Computed values

formula  space group  theory  V/N [Å³/atom]
tetragonal CoNiSi₂ (cobalt nickel silicide)  P4mm  AM05  11.1
monoclinic CuAgGa₂Br₈ (copper silver gallium bromide)  C2  PBEsol+D3(BJ)  27.6